Computed values

With PET-MAD-S 1.6 (machine-learned potential), we obtain for BaMgCu2Al2 [P-3m1] a heat of formation of -0.22 eV per atom.

Calculations on Mg2Zn3Se3TeS [Cm] with DFT-PBEsol yield a heat of formation of -0.82 eV per atom.

Calculations on WTaPd4 [P4/mmm] with SOGGA yield a heat of formation of -0.22 eV per atom.

Calculations on Cu2NiPbO4 [P2/m] with TM (remark: not the ground state; doubtful: it includes the strain energy of another functional's geometry) yield a heat of formation of -0.69 eV per atom.

With DFT (LDA), we obtain for PtTeSe4 [C2/m] (remark: doubtful: it includes the strain energy of another functional's geometry) a heat of formation of -0.11 eV per atom.

With PET-OMat-S (machine-learned potential), we obtain for LuRhAu2 [P4/mmm] a heat of formation of -0.76 eV per atom.

With PET-MAD-S 1.6 (machine-learned potential), we obtain for CsLiSnBr4Cl2 [C2] a heat of formation of -1.49 eV per atom.

With r²SCAN+SOC, we obtain for RuPdP [F-43m] a heat of formation of -0.53 eV per atom.

Calculations on GaAl3SbAs3 [P3m1] with DFT-HSE06 yield a heat of formation of -0.46 eV per atom.

With DFT-r2SCAN, we obtain for La2SSe2 [Immm] a heat of formation of -2.32 eV per atom.

With DFT-HSE06, we obtain for Sr3GaO [Pm-3m] a heat of formation of -1.23 eV per atom.

With DFT-r2SCAN, we obtain for SnGeSi4 [Cm] a heat of formation of 0.06 eV per atom.

With PET-MAD-S 1.6 (machine-learned potential), we obtain for Ag3PSe4 [Pmn21] a heat of formation of -0.17 eV per atom.

Calculations on scheelite LuNbO4 [I41/a] with r²SCAN+D3(BJ) (remark: doubtful: it includes the strain energy of another functional's geometry) yield a heat of formation of -3.45 eV per atom.

As measured, AlAs (F-43m) has a formation enthalpy of -27.8 kcal/mol (298 K). With RPA@r²SCAN, we obtain for zinc-blende AlAs [F-43m] a heat of formation of -0.67 eV per atom.

Calculations on Tl2Ga2AlSb5 [R3m] with DFT-r2SCAN yield a heat of formation of -0.08 eV per atom.